Computed values

* AlN (wurtzite), Zn content 8.33% and Zr content 8.33% of cation sites, stress-free, Al40Zn4Zr4N48 SQS supercell, one configuration, monodomain: r²SCAN (remark: not checked against measurements) elastic stiffness C11 357 GPa, elastic stiffness C12 141 GPa, elastic stiffness C13 113 GPa, elastic stiffness C33 322 GPa, elastic stiffness C44 105 GPa
* clean Si-Co-Si trilayer-terminated CoSi2(111), surface Co atom (bonded to 7 Si, and to Cl of the adsorbate; 0.5 Å below the adsorbate-free surface's top heavy atom) beside reacted ZrCl4 (split into Cl3Zr (on Co and Si) and Cl (on Co and Si)), adsorption density 0.91 nm⁻²: PBEsol ΔSCF on r²SCAN+rVV10 geometries (remark: its lab check passed, but had no case like this; its calibration, in a metal, may not carry over; other products may be lower) Co 2p3/2 binding energy (referenced to the Fermi level, calibrated to one measured line) 778.34 eV
* gas-phase electron-impact dissociative ionization CH3CCl3 + e⁻ → CCl3CH2⁺ (rearranged) + H + 2e⁻, parent molecule: 1,1,1-trichloroethane: PBE0-D3(BJ)//ωB97X-D3(BJ) thermochemical threshold at 0 K 11.80 eV
* amorphous In-Ga-Zn oxide (In:Ga:Zn = 3:1:2), O atom (of a hydroxyl; neighbours Zn at 2.05 Å (which has 4 O), In at 2.39 Å (4 O), In at 2.64 Å (6 O); H at 0.977 Å; 0.98 Å from the defect) at interstitial H (charge -1; as a hydroxyl; nearest metals Zn at 2.3 Å, Zn at 2.5 Å, In at 2.6 Å, In at 2.6 Å and In at 2.9 Å): r²SCAN ΔSCF (remark: a learned potential made the glass; it may ionize in a larger cell; metals trap two of the electrons, and in HSE06 such forms are almost never as stable as charge +1; without the cell's charged background, about 0.2 eV higher per unit of positive charge) O 1s core-level binding energy shift relative to the O average in the defect-free film 0.76 eV
* MgO (Fm-3m), Li on Mg's site next to interstitial H, in its lowest form at each charge: r²SCAN (remark: not checked against measurements) lowest principal value of the force dipole tensor at defect charge q = 0 (positive when it dilates the crystal) -0.9 eV, intermediate eigenvalue of the elastic dipole tensor in charge state 0 (positive for lattice expansion) 1.5 eV, largest principal value of the elastic dipole tensor in charge state 0 (positive for lattice expansion) 5.7 eV
* Al(CH₃)₃* + RuCl₄* → Al(CH₃)₃Cl* + RuCl₃* on Ru(0001): r²SCAN+rVV10//rev-vdW-DF2 (remark: this method puts whole depositions too far uphill; a bond is so stretched that an adsorbate may be little more than its pieces) ΔE of reaction with adsorbates at infinite separation -0.16 eV
* LiNbO3 (R3c), LiNbO3-type structure, in tension along [2-1-13], other stresses relaxed: r²SCAN elastic modulus E in the small-strain limit 185 GPa
* freestanding (111)-oriented Hf0.5Zr0.5O2 thin film 5 cation layers thick, cut from the ferroelectric orthorhombic Pca2_1 phase, polar axis c, Hf and Zr in alternate planes, with 1 × (O²⁻ added on the positive face and O²⁻ taken off on the negative face) per 45 Å² cell: one-shot HSE06 on r²SCAN+rVV10 orbitals and geometries (remark: not checked against measurements; it may have no barrier to the lower form; only metastable) ionization energy shift with respect to the bare film (referenced to the bulk band edge, average of both faces) -0.20 eV